r2SCAN+rVV10 gives Na3Sb(10-10) [P6_3/mmc] grown on Y2SiO5(11-1) [C2/c] an ideal work of separation (W_sep) of 0.954 J/m^2, a closest atomic contact across the interface of 2.20 angstrom and an interface dipole potential of 0.271 eV. r2SCAN+rVV10 gives Ge2ON2(110) [Cmc2_1] grown on WSe2(0001) [P6_3/mmc] an ideal work of separation (W_sep) of 0.350 J/m^2, a closest atomic contact across the interface of 2.85 angstrom and an interface dipole potential of 0.789 eV. r2SCAN+rVV10 with HSE06 band edges predicts that Pnma Sb2S3(100) on Fm-3m BaF2(111) has a hole barrier from Sb2S3 into BaF2 of 3.43 eV and an electron barrier from BaF2 into Sb2S3 of -3.62 eV. r2SCAN+rVV10 predicts that MgAu(111) [Pm-3m] grown on Bi2Te3(0001) [R-3m] has a closest atomic contact across the interface of 2.96 angstrom and an interface dipole potential of 0.0770 eV. r2SCAN+rVV10 gives BL Nb2PtS6 an interfacial normal stiffness of 66.4 GPa/nm, an interfacial shear stiffness of 26.2 GPa/nm and an interlayer distance between facing atomic planes of 2.26 angstrom. r2SCAN+rVV10 gives C2/m Ta2Te3(20-1) on Im-3m W(110) an ideal work of separation (W_sep) of 1.53 J/m^2, a closest atomic contact across the interface of 2.67 angstrom and a work function difference (Ta2Te3 minus W) of -0.266 eV. r2SCAN meta-GGA predicts that CuCdGaS3 [Cm] has a formation energy of -0.72 eV atom⁻¹. HSE06 with r2SCAN's spin-orbit shift predicts that CdI2/HfNCl bilayer has a computed bandgap of HfNCl of 3.37 eV and a computed bandgap of CdI2 of 3.12 eV.